First-principles data

We ran r2SCAN+rVV10 on tetrakis(dimethylamido)zirconium adsorbed on TiN(111) surface with a full O monolayer at bulk-continuation N sites, one in three O present as O-H (0.93 nm² cell) (remark: not checked against measurements; a lower, reacted state exists) and found that its molecular adsorption energy (negative if bound) is -0.67 eV.